First-principles data

[hybrid DFT (HSE06)] CdSc2SnO6 (R3), +0.5% uniaxial strain along [0001]: energy at which optical absorption first reaches 10 per micrometre = 5.283 eV, reflectivity at 589 nm = 11.22 %, refractive index at 589 nm = 2.007, imaginary part of the refractive index at 589 nm = 0.000, refractive index at 193 nm = 2.624, imaginary part of the refractive index at 193 nm = 0.526